formula	space group	system	functional	remark	magnetic moment [μB/atom]
Co2Al2SiGe	Imma	-	DFT (r2SCAN)	-	0.17
ScFeO3	Amm2, orthorhombic	-	optB88-vdW	not the ground state	0.82
Y2Fe4SiGe3	Amm2, orthorhombic	-	DFT (PBEsol)	doubtful	0.17
Ni5Al	Cmmm, orthorhombic	-4.5% [001] uniaxial strain	AM05	-	0.21